r²SCAN predicts that lutetium beryllium fluoride (LuBeF5) [P4/n, No. 85] has an energy relative to competing phases of 44 meV atom⁻¹.
r2SCAN+rVV10 gives lithium titanium sulfide (Li2Ti3S6) [R-3, No. 148] an energy relative to competing phases of -5 meV atom⁻¹ and a D(EF) of 0.46 per eV per atom.
r²SCAN predicts that BeCN2 [Cmc21] has an energy relative to competing phases of -82 meV atom⁻¹.
r2SCAN+rVV10 gives calcium mercury chloride (CaHgCl4) [P21/c, No. 14] an energy relative to competing phases of 40 meV atom⁻¹.
r²SCAN predicts that TaBe3BO7 [R3m, No. 160] has an energy relative to competing phases of 66 meV atom⁻¹.
r2SCAN+rVV10 predicts that NaSi2P3 [Cmc21, No. 36] has an energy relative to competing phases of 87 meV atom⁻¹.
r2SCAN+rVV10 predicts that SrNa2SbH [I4/mcm, No. 140] has an energy relative to competing phases of 19 meV atom⁻¹.
r²SCAN gives LiGe2N3 [Cmc21, No. 36] an energy relative to competing phases of -133 meV atom⁻¹.
r²SCAN gives cesium lanthanum telluride (CsLa2Te3) [R3m, No. 160] an energy relative to competing phases of 20 meV atom⁻¹ and a D(EF) of 0.36 per eV per atom.
r²SCAN gives YP2O6F [I-42d, No. 122] an energy relative to competing phases of 2 meV atom⁻¹.
r²SCAN predicts that rubidium gallium selenide (RbGaSe2) [C2/c, No. 15] has an energy relative to competing phases of 34 meV atom⁻¹.
r²SCAN predicts that intermetallic BaIn2Al2 [I4/mmm, No. 139] has an energy relative to competing phases of 6 meV atom⁻¹, an atomization energy per atom of 3.20 eV per atom and a D(EF) of 0.18 per eV per atom.
r2SCAN+rVV10 predicts that lanthanum copper antimonide (La2CuSb2) [P-4m2, No. 115] has an energy relative to competing phases of 104 meV atom⁻¹ and a D(EF) of 0.35 per eV per atom.
r2SCAN+rVV10 gives SnPb3S3I2 [P3m1, No. 156] an energy relative to competing phases of 44 meV atom⁻¹.
r²SCAN predicts that SnSc4CN2 [P3m1, No. 156] has an energy relative to competing phases of 43 meV atom⁻¹, an atomization energy per atom of 5.99 eV per atom and a D(EF) of 0.22 per eV per atom.
r2SCAN+D4 predicts that Ge3TeF6 [P1] has an energy relative to competing phases of 111 meV atom⁻¹.